DFT results

Within DFT-PBEsol, tetragonal Ti₅Ir₃ (P4/mmm, tetragonal) is found to have a C33 of 261.6 GPa, a C44 of 116.6 GPa and a Poisson's ratio from the Hill-averaged bulk and shear moduli of 0.356.
Within HSEsol, monoclinic ordered Ba₀.₅Sr₀.₅Pb₂As₂ (P2/m, monoclinic) (remark: doubtful: the gap is so narrow that the bands may be crossed or inverted) is found to have a calculated min. direct gap of 0.067 eV.
Within DFT-r2SCAN, orthorhombic Ag₄Al (Immm, orthorhombic) is found to have a mass density of 9.060 g/cc, a nearest-neighbor distance averaged over all atoms of 2.836 Å, an a of 2.912 Å, a cell parameter along the b axis of 3.950 Å, a lattice parameter c of 14.61 Å and an average nearest-neighbor distance at the 12-coordinate Al site of 2.854 Å.
Within DFT-r2SCAN, chalcopyrite MgGeP₂ is found to have a formation energy of -0.40 eV atom⁻¹.